Computed values

compound  space group  functional  result
Li2BaGeTe3S  Cm  r2SCAN+rVV10  shortest Ge–S bond length 2.23 angstrom; shortest Li–S bond length 2.50 angstrom; shortest Ge–Te bond length 2.58 angstrom; shortest Ba–S bond length 3.31 angstrom
C₂₀H₂₈Cd₃N₂O₂₀  P1̄, #2  r2SCAN+rVV10  shortest H–O bond length 0.97 angstrom; shortest N–H bond length 1.02 angstrom; shortest H–C bond length 1.08 angstrom; shortest C–O bond length 1.25 angstrom; nearest-neighbour C–C distance 1.39 angstrom; shortest Cd–O bond length 2.21 angstrom
C₁₅H₁₄ClCuN₃O₆  P1̄, #2  r2SCAN+rVV10  nearest-neighbour C–C distance 1.37 angstrom; shortest C–Cl bond length 1.74 angstrom; shortest N–Cu bond length 1.92 angstrom
Cs₂MgZnP₂  Ibam, #72  r2SCAN+rVV10  shortest Zn–P bond length 2.53 angstrom; shortest Mg–P bond length 2.61 angstrom; shortest Cs–P bond length 3.41 angstrom
CrFe₂Pt₈  C2/m, #12  DFT (r2SCAN)  shortest Fe–Pt bond length 2.64 angstrom; shortest Cr–Pt bond length 2.71 angstrom
K₂HoErTe₄  P2/m, #10  r2SCAN+rVV10  shortest Er–Te bond length 3.07 angstrom; shortest Ho–Te bond length 3.07 angstrom; shortest K–Te bond length 3.47 angstrom
KFeCrS3  P21/m  DFT (r2SCAN)  shortest Fe–S bond length 2.24 angstrom; shortest Cr–S bond length 2.38 angstrom; shortest K–S bond length 3.14 angstrom
KCa₂PuO₆  R3, #146  DFT (r2SCAN)  shortest Pu–O bond length 1.99 angstrom; shortest Ca–O bond length 2.29 angstrom; shortest K–O bond length 2.54 angstrom